{"formula": "Al5ScN6", "sg": "P3m1", "xc": "TPSS", "theoretical smallest direct gap [eV]": 3.054}